First-principles data

BaSrPd₂Al₄ (space group Amm2, no. 38) by r2SCAN -> Ba 5p electron count per atom (filled states) 6.0, DOS-weighted average of E − EF over occupied Ba 5p states -13.78 eV, Pd 4d electron count per atom (filled states) 9.4, DOS-weighted average of E − EF over occupied Pd 4d states -3.80 eV, Al 3p electron count per atom (filled states) 2.5, DOS-weighted average of E − EF over occupied Al 3p states -2.56 eV
Ti4WRh3 (space group P4/mmm) by r2SCAN -> plasma energy ħω_p 4.14 eV, Fermi-surface rms average of vF 3.48 ×10⁵ m/s, bulk resistivity × electron mean free path 10.7 ×10⁻¹⁶ Ω m², minimum plasma energy ħω_p 2.63 eV, Drude plasma energy (maximum over directions) 4.71 eV, figure of merit ρλ along the optimal transport axis 8.22 ×10⁻¹⁶ Ω m²
La₄GeSbSe₂ (space group P2/m, no. 10) by r2SCAN+rVV10 -> real part ε1 of the complex permittivity for 633 nm light 6.2, Im(ε) at 633 nm 6.7
SrNi₂TeO₆ (space group R3, no. 146) by r2SCAN+U -> formation energy per atom -1.64 eV atom⁻¹
AgGa(SO₄)₂ (space group C2/m, no. 12) by r2SCAN with spin–orbit coupling -> magnitude of the valence-band spin splitting 0.00 meV, linear-in-k valence-band spin-splitting parameter 0.00 eV Å, conduction band spin-splitting energy 0.00 meV, conduction-band spin-splitting coefficient α 0.00 eV Å
YFeCo (space group Imma) by r2SCAN -> mean Bader atomic volume of yttrium 14.9 Å^3, mean Bader atomic volume of iron 16.4 Å^3, mean Bader atomic volume of cobalt 17.1 Å^3
CuB4O7 (space group Cmcm) by r2SCAN -> mean Bader atomic volume of copper 9.4 Å^3, mean Bader atomic volume of boron 1.2 Å^3, mean Bader atomic volume of oxygen 10.7 Å^3
HfFeGe₂ (space group Pbam, no. 55) by r2SCAN -> Hf 5d electron count per atom (filled states) 3.2, DOS-weighted average of E − EF over occupied Hf 5d states -2.92 eV, Fe 3d electron count per atom (filled states) 6.8, DOS-weighted average of E − EF over occupied Fe 3d states -2.64 eV, Ge 4s electron count per atom (filled states) 1.4, DOS-weighted average of E − EF over occupied Ge 4s states -9.22 eV
CuSbAsO₆ (space group C2/c, no. 15) by r2SCAN+U -> As 4s electron count per atom (filled states) 0.7, centroid of the occupied As 4s PDOS (E_VBM = 0) -9.67 eV, As 4p electron count per atom (filled states) 1.1, centroid of the occupied As 4p PDOS (E_VBM = 0) -5.54 eV, O 2p electron count per atom (filled states) 5.0, centroid of the occupied O 2p PDOS (E_VBM = 0) -2.82 eV
La₃BiO (space group Pm-3m, no. 221) by r2SCAN+rVV10 -> shear modulus of elasticity 29.0 GPa, Young's modulus of elasticity 77.3 GPa, transverse contraction ratio 0.33, calculated density 8.29 g/cm3, B 77.4 GPa, universal elastic anisotropy (AU) 0.03
GdDyS₂Br₂ (space group Pmm2, no. 25) by r2SCAN+rVV10 -> formation energy per atom -2.28 eV atom⁻¹
ScMgNi (space group Cmcm, no. 63) by r2SCAN -> mean Bader atomic volume of scandium 12.3 Å^3, mean Bader atomic volume of magnesium 19.3 Å^3, mean Bader atomic volume of nickel 24.1 Å^3
nickel hydrogencyanamide (space group Pnnm, no. 58) by r2SCAN -> Ni 3d electron count per atom (filled states) 8.3, centroid of the occupied Ni 3d PDOS (E_VBM = 0) -2.05 eV, C 2p electron count per atom (filled states) 2.0, centroid of the occupied C 2p PDOS (E_VBM = 0) -5.47 eV, N 2p electron count per atom (filled states) 4.0, centroid of the occupied N 2p PDOS (E_VBM = 0) -5.00 eV
V₂Pd₁₃ (space group P-1, no. 2) by r2SCAN -> elastic constant C44 87.2 GPa, elastic constant C55 69.7 GPa, elastic constant C66 64.9 GPa, elastic constant C14 -10.2 GPa, elastic constant C15 20.0 GPa, elastic constant C16 18.1 GPa
La6CN2F3 (space group C2/m) by r2SCAN -> unscreened plasma energy of the conduction electrons 3.49 eV, lowest of the three principal unscreened plasma energies 2.32 eV, lowest plasmon energy 11.61 eV, localized surface plasmon resonance quality factor −ε1/ε2 at 633 nm 0.72, solar energy absorption of an opaque layer 45 %, daylight transmittance of a 10 nm film 69 %
Fr₂TeCl₄ (space group I4/mmm, no. 139) by r2SCAN+rVV10 -> closest Te–Cl contact distance 2.62 Å, closest Fr–Cl contact distance 3.59 Å